Task: estimate the r2SCAN meta-GGA result for tetragonal Ta₂Co (I4/mcm).
Answer: resistivity rise at 300 K 0.36 % per K, resistivity at 77 K 8.0 μΩ cm, resistivity of 8nm wire along best of three axes at 300 K 59 μΩ cm, current weighted mean free path at 300 K 2.8 nm, Drude lifetime at 300 K 7.5 fs and electronic thermal conductivity by Wiedemann Franz at 300 K 15 W/(m K)

Q: What does r2SCAN meta-GGA give for orthorhombic Sr₂YMnS₅ (Cmc2₁) (temp. 600 K)?
A: The lattice thermal conductivity (a) is 1.3 W/(m K), the lattice thermal conductivity (b) is 0.48 W/(m K) and the lattice thermal conductivity (c) is 0.60 W/(m K).

Q: What does HSE06 + spin-orbit coupling give for holes in the valence band of triclinic Li₃B₇O₁₂ (P1̄) (remark: The holes are so heavy that they may hop rather than move in bands, which the calculation assumes)?
A: The Seebeck coefficient at 600 K (doping 1e+18 per cm³) is 750 μV/K, the Seebeck coefficient at 600 K (doping 1e+19 per cm³) is 552 μV/K, the Seebeck coefficient at 600 K (doping 1e+20 per cm³) is 353 μV/K and the Seebeck coefficient at 600 K (doping 1e+21 per cm³) is 149 μV/K.

Task: estimate the r2SCAN+rVV10 result for MgAl2S4 (R-3m) (at 600 K).
Answer: lattice thermal conductivity within one 100 nm grain (a) 8.4 W/(m K), lattice thermal conductivity within one 100 nm grain (b) 8.4 W/(m K) and lattice thermal conductivity within one 100 nm grain (c) 0.86 W/(m K)

Task: estimate the r2SCAN+U and HSE06 result for triclinic Sr₃LaMn₂W₂O₁₂ (P1) (remark: signs depend on the cell's orientation).
Answer: piezoelectric strain coefficient (d21) -0.5 pC/N, piezoelectric strain coefficient (d22) -0.6 pC/N, piezoelectric strain coefficient (d23) -0.3 pC/N, piezoelectric strain coefficient (d24) 1.9 pC/N, piezoelectric strain coefficient (d25) 0.3 pC/N and piezoelectric strain coefficient (d26) 1.0 pC/N

Q: What does r2SCAN meta-GGA give for tetragonal Ir₄Ge₅ (P4̄c2) (remark: has imaginary modes; without LO-TO splitting)?
A: The highest zone-center phonon is 316 cm⁻¹.

Task: estimate the r2SCAN meta-GGA result for Ba3Ge5 (Cmcm).
Answer: phonon energy below which half of the resistivity at 77 K lies 12 meV

Q: What does r2SCAN meta-GGA give for monoclinic Zn₂MoO₄(TeO₃) (P2₁)?
A: The vibrational free energy (50 K) is 65 meV/atom, the vibrational free energy (100 K) is 62 meV/atom, the vibrational free energy (200 K) is 49 meV/atom, the vibrational free energy (298 K) is 29 meV/atom, the vibrational free energy (600 K) is -69 meV/atom and the vibrational free energy (1000 K) is -255 meV/atom.

Q: What does r2SCAN meta-GGA give for monoclinic AgIrF₅ (C2/c) (temp. 300 K)?
A: The lattice thermal conductivity (a) is 1.2 W/(m K), the lattice thermal conductivity (b) is 0.45 W/(m K) and the lattice thermal conductivity (c) is 0.90 W/(m K).

Q: What does r2SCAN meta-GGA give for monoclinic TeOF₂ (P2₁)?
A: The strongest infrared line is 674 cm-1, the strongest infrared line's intensity is 424 km/mol, the total infrared intensity is 2070 km/mol and the highest polar longitudinal frequency is 819 cm-1.

Task: estimate the HSE06 + spin-orbit coupling result for holes in the valence band of hexagonal Sr₃CrN₃ (P6₃/m).
Answer: Seebeck coefficient at 900 K (doping 1e+18 per cm³) -12 μV/K, Seebeck coefficient at 900 K (doping 1e+19 per cm³) -12 μV/K, Seebeck coefficient at 900 K (doping 1e+20 per cm³) -12 μV/K and Seebeck coefficient at 900 K (doping 1e+21 per cm³) -11 μV/K

Q: What does HSE06 + spin-orbit coupling give for rhombohedral Bi₂MgSe₄ (R3̄m)?
A: The undoped conductivity over relaxation time (300 K) is 3.6e-05 ×10¹⁸ per Ω m s, the undoped conductivity over relaxation time (600 K) is 0.015 ×10¹⁸ per Ω m s and the undoped conductivity over relaxation time (900 K) is 0.14 ×10¹⁸ per Ω m s.